At the LC-ωPBE-D3(BJ)/SMD//B3LYP-D4 level, Si–O scission by HF2⁻(aq) in SiF3-OPO(OH)2 (PSG cluster model) (1 M etchant, 3 more waters treated explicitly, associative channel) (remark: this method missed its lab check) shows a Gibbs free energy of the third intermediate (adduct) relative to the separated reactants at 25 °C of -81.8 kJ/mol, a Gibbs energy ΔG of the fourth TS (silicon–oxygen bond cleavage and hydrogen transfer) relative to the separate reactants at 25 °C of -49.5 kJ/mol, a Gibbs free energy of the fourth intermediate (adduct) relative to the separated reactants at 25 °C of -73.0 kJ/mol, a Gibbs energy of the fifth transition state relative to the separated reactants (Si-F forms and H transfer, 25 °C) of -45.9 kJ/mol, a Gibbs free energy at 25 °C of adduct intermediate Int5 referenced to the infinitely separated reactants of -99.5 kJ/mol and a ΔG(TS6, Si–O cleavage) vs. separated reactants at 25 °C of -70.0 kJ/mol. According to r2SCAN ΔSCF on r2SCAN+rVV10 geometries, an N atom (in C10H24MoN3; bonded to C and Mo; accepting an H bond from O; one of 2 alike) of the adsorbed product of the step O-H* + Mo(NtBu)2(NMe2)2 → O-Mo(NtBu)2(NMe2)* + HNMe2 on hydroxylated (0001) surface of α-Al2O3 with a bridging OH density of 15.3 nm⁻² (adsorbed at an areal density of 0.73/nm²) (remark: not checked against measurements; the product may have lower forms) has a core-level N 1s binding-energy shift (relative to N bonded to C and Mo in gaseous Mo(NtBu)2(NMe2)2) of -0.50 eV, an initial-state part of the N 1s shift (relative to N bonded to C and Mo in gaseous Mo(NtBu)2(NMe2)2) of 0.20 eV and a final-state (screening) part of the N 1s shift (relative to N bonded to C and Mo in gaseous Mo(NtBu)2(NMe2)2) of -0.70 eV. According to r2SCAN+rVV10, antipolar orthorhombic (Pbca) HfO2 with Zr on 75% of the cation sites, with the dopants filling adjacent cation planes in turn, normal to the polar phase's a axis (stress-free, Zr24Hf8O64 cell) has a unit-cell volume per cation site of 33.45 Å³. At the CCSD(T)//ωB97X-D3(BJ) level, gaseous AlCl3(NH3) (name: amminetrichloroaluminium) (remark: not checked against measurements) shows a vertical IE of 11.18 eV, an IE_ad of 10.45 eV, a vertical electron affinity (VEA) of 0.29 eV, an EA (adiabatic) of 0.43 eV and a vertical detachment energy (VDE) of the anion of 0.48 eV.